DFT results

Formula, Symmetry, Theory, Remark, Excess enthalpy over a mechanical mixture of F-43m AlP and F-43m InP [meV per atom]
AlIn3P4, P-43m, LDA, doubtful: it includes the strain energy of another functional's geometry, 6.641